Simulation summary

We ran DD-PBE0 on HSE06 geometries on a pair made of a Mg-on-Zr substitution and an Y-on-Zr substitution (MgZr–YZr) in baddeleyite (ZrO₂) (charge 0, spin 1/2, about C1 symmetry, nucleus: Zr with 7 O at 2.06 to 2.32 Å, 2.32 Å from the atom with the most spin) (remark: the sign means little, as η is near 1) and found that its quadrupole coupling eQVzz/h of ⁹¹Zr is -39.0 MHz.